Simulation summary

crystal & case & method & remark & result \\
\hline
the gas-phase reaction SiHCl3 + HF → SiHFCl2 + HCl & - & PBE0-D3(BJ) & not checked against measurements; the barrier from the reactants' complex may be much higher & one-step enthalpic barrier at 298 K, measured from the isolated reactants 102.6 kJ/mol; entropy change from separated reactants to the transition state of one step (298 K, 1 bar) -132 J/(mol K) \\
gas-phase reaction MoO2(acac)2 → MoO2(CH3C(O)CHC(CH2)O) + Hacac & Hacac: acetylacetone (enol), acac: acetylacetonate & optB88-vdW//PBE0-D3(BJ) & the same calculation in ωB97M-V missed its lab check on main-group barriers; the saddle lies below the separated products & ΔH‡ at 298 K for one step 155.3 kJ/mol \\
gas-phase protolysis Mo(CH2CHCH2)Cp(CO)2 + CH3OH → Mo(CH3O)Cp(CO)2 + CH3CHCH2 & - & ωB97M-V//ωB97X-D3(BJ) & this method missed its lab check on activation energies; part of the path wasn't followed, so the barrier may be higher & activation enthalpy ΔH‡ at 298 K for the singlet pathway from isolated reactants 92.1 kJ/mol \\
gas-phase reaction Al(CH3CH(CH3)O)(CH3)2 + Si(OH)2(OSiH3)2 → Al(OSi(OH)(OSiH3)2)(CH3CH(CH3)O)(CH3) + CH4 & second reactant: a molecular model of a geminal silanol; surface modeled: silica & r2SCAN-D4//ωB97X-D3(BJ) & not checked against measurements & activation enthalpy ΔH‡ at 298 K for the singlet pathway from isolated reactants -60.5 kJ/mol \\